MgGeP2(001)/AlAs(100) interface, fit 2 | r2SCAN+rVV10 with dielectric-dependent hybrid r2SCAN band edges (remark: not checked against measurements) | barrier height for holes going from MgGeP2 to AlAs: -0.11 eV | barrier height for electrons going from AlAs to MgGeP2: -0.09 eV
TlAlF4(001)/ferroelectric orthorhombic HfO2(100) interface | r2SCAN+rVV10 with HSE06 band edges | barrier height for holes going from TlAlF4 to HfO2: 1.54 eV | barrier height for electrons going from HfO2 to TlAlF4: 0.76 eV
F-43m SiC(100) on I4/mcm SrS2(001) | r2SCAN+rVV10 with HSE06 band edges | barrier height for holes going from SiC to SrS2: -0.85 eV | barrier height for electrons going from SrS2 to SiC: -1.00 eV
P63/mmc MoTe2(0001) on Cmm2 V2MoO8(010) | r2SCAN+rVV10 with HSE06 band edges | barrier height for holes going from MoTe2 to V2MoO8: 1.51 eV | barrier height for electrons going from V2MoO8 to MoTe2: 0.77 eV
ScF3(110)/Bi2TeO5(100) interface | r2SCAN+rVV10 with HSE06 band edges | barrier height for holes going from ScF3 to Bi2TeO5: -3.48 eV | barrier height for electrons going from Bi2TeO5 to ScF3: 2.23 eV
I-42d AgInS2(110) on F-43m AlAs(110) | r2SCAN+rVV10 with dielectric-dependent hybrid r2SCAN band edges (remark: not checked against measurements) | barrier height for holes going from AgInS2 to AlAs: -0.62 eV | barrier height for electrons going from AlAs to AgInS2: -1.10 eV
Cmc21 BaMgF4(010) on Pnma Sb2Se3(100) | r2SCAN+rVV10 with HSE06 band edges | barrier height for holes going from BaMgF4 to Sb2Se3: -4.83 eV | barrier height for electrons going from Sb2Se3 to BaMgF4: 3.29 eV
Ba2SnO4(001)/SiO2(100) (P41212) interface | r2SCAN+rVV10 with HSE06 band edges | barrier height for holes going from Ba2SnO4 to SiO2: 1.48 eV | barrier height for electrons going from SiO2 to Ba2SnO4: -1.66 eV